{"formula": "a parallel bilayer of PtSe2 on GaSe in AbbA AbC stacking", "case": "sites lettered from the bottom, anions in capitals, strained to a common lattice", "xc": "LDA", "remark": "not checked against measurements", "ΔE relative to the AbbA BcA configuration [meV per unit cell]": 79.88, "d_int (distance between the layers' facing atomic planes) [Å]": 3.749, "out-of-plane potential difference (top minus bottom, in vacuum) [mV]": -84.7}